Simulation summary

monoclinic HOSeY(100) slab (space group P21/m), 10.3 Å film by SevenNet-0 (machine-learned potential) → surface energy σ 0.44 J m-2
monoclinic CGe7Si4Sn4 (space group Pm), neutral Sn monovacancy (site 2 of 4), 32-atom cell by DFT-LDA → mean density of states in a window of roughly ±0.4 eV centred on EF 0.223 states/eV per atom
tetragonal Al3La2Pd4Si (space group P-4m2), In dopant on a Pd site (site 2 of 3), 1 in 16 by MS0 → mean density of states in a window of roughly ±0.4 eV centred on EF 0.587 states/eV per atom
monoclinic Mn2O7Ta2 (space group C2/m) by DFT (PBEsol) (remark: not the ground state) → E_form -2.26 eV atom⁻¹